- calcium magnesium arsenide CaMg5As4 in P-3m1, -1.5% biaxial strain in the (10-10) plane: PBEsol energy relative to the unstrained cell 3.082 meV/atom, mean in-plane stress, positive in tension -1.533 GPa
- LT-TiPtGe, +1.5% biaxial strain in the (110) plane: TPSS energy relative to the unstrained cell 5.783 meV/atom, mean in-plane stress, positive in tension 3.631 GPa
- intermetallic TiAu2 in I4/mmm, +2.4% uniaxial strain along [100]: MACE-MPA-0 (machine-learned potential) energy relative to the unstrained cell 2.257 meV/atom, uniaxial stress, positive in tension 1.486 GPa
- ZnGaAlS2O2 in C2, +2% biaxial strain in the (001) plane: r2SCAN energy relative to the unstrained cell 6.885 meV/atom, mean in-plane stress, positive in tension 3.249 GPa